We ran r2SCAN+rVV10 on AgOF2 [#5] and found that its second-order elastic constant C11 is 12.0 GPa, its second-order elastic constant C12 is 11.5 GPa, its second-order elastic constant C13 is 7.9 GPa, its second-order elastic constant C22 is 37.9 GPa, its second-order elastic constant C23 is 21.5 GPa and its second-order elastic constant C33 is 65.7 GPa.